Task: estimate the transition-state theory on optB88-vdW//r2SCAN+rVV10 result for the reaction O-H* + SiHCl3 → O-SiCl3* + H2 on a-Al2O3 (7.2 OH/nm²) (1.11 nm² cell, gas at 10 Pa) (remark: r2SCAN+rVV10 missed its lab check on sticking probabilities; a higher saddle may lie on the way; includes a surface proton's move; one patch of a glass that a learned potential made; other bonds change too; the slab has a lower form; with estimated vibrations).
Answer: log10 of the net rate per site in s⁻¹ at 150 °C, for this reaction in the absence of competing ones 3.1, log10 of the net rate per site in s⁻¹ at 250 °C, for this reaction in the absence of competing ones 2.4, log10 of the net rate per site in s⁻¹ at 350 °C, for this reaction in the absence of competing ones 2.0 and log10 of the net rate per site in s⁻¹ at 450 °C, for this reaction in the absence of competing ones 1.6

Task: estimate the optB88-vdW//rev-vdW-DF2 result for CCH2CH2C adsorbed on Ir(211) (remark: the same calculation in rev-vdW-DF2 missed its lab check).
Answer: E_f (vs. CH4(g), H2(g)) 2.64 eV